We ran PET-OMAD-S (machine-learned potential) on a neutral Zr vacancy (14-fold site) in Zr3InC in C2/m (30-atom cell, from the pure elements) and found that its defect formation energy is 2.5 eV. We ran BEEF-vdW on a neutral Si vacancy (site 6 of 8) in Si8Ge5Sn3 in P1 (32-atom cell, from the pure elements) (remark: doubtful: it includes the strain energy of another functional's geometry) and found that its defect formation energy is 0.4 eV. We ran r2SCAN meta-GGA on a neutral Si-site vacancy (V_Si) (10-fold site) in TiTaNi2Si2 in Amm2 (24-atom supercell, elemental reference states) and found that its defect formation energy is 2.0 eV. We ran r2SCAN+rVV10 on a neutral Mn-on-Pd antisite (Mn_Pd) (site 1 of 5) in WMnPd14 in P4/mmm (32-atom supercell, elemental reference states) and found that its defect formation energy is -1.4 eV. We ran PET-MAD-S 1.6 (machine-learned potential) on a neutral B-site vacancy (V_B) in In2BPAs2 in Imm2 (30-atom supercell, elemental reference states) and found that its defect formation energy is -0.3 eV. We ran r2SCAN+SOC on a neutral As-site vacancy (V_As) in ordered AlP0.5As0.5 in C2/m (32-atom supercell, elemental reference states) (remark: doubtful: it includes the strain energy of another functional's geometry) and found that its defect formation energy is 1.6 eV. When a neutral Ca-site vacancy (V_Ca) in Ca2Rh3PtSn4 in P-4m2 (30-atom supercell, elemental reference states) is calculated with r2SCAN meta-GGA, the defect formation energy is 3.2 eV. We ran PET-OMat-S (machine-learned potential) on a neutral Pt-site vacancy (V_Pt) (5-fold site) in Ba2Pt3AgSn4 in P-4m2 (30-atom supercell, elemental reference states) and found that its defect formation energy is 1.9 eV. When a neutral native Ge interstitial (Ge_i) in SnGe4O9 in C2 (28-atom supercell, elemental reference states) is calculated with r2SCAN meta-GGA, the defect formation energy is 1.6 eV. When a neutral Sb-site vacancy (V_Sb) (site 3 of 4) in KGaSb4 in Pnma (48-atom supercell, elemental reference states) is calculated with OFR2 (remark: doubtful: it includes the strain energy of another functional's geometry), the defect formation energy is 1.7 eV. We ran r2SCAN+D3(BJ) on neutral interstitial O (O_i) in ordered Cd0.125Zn0.875S0.875Se0.125 in P3m1 (48-atom supercell, elemental reference states) and found that its defect formation energy is 0.0 eV. We ran DFT (PBEsol) on a neutral Te-site vacancy (V_Te) (next to 3 Mg and 1 Zn) in MgBeZn2Te4 in P3m1 (32-atom supercell, elemental reference states) and found that its defect formation energy is 2.7 eV.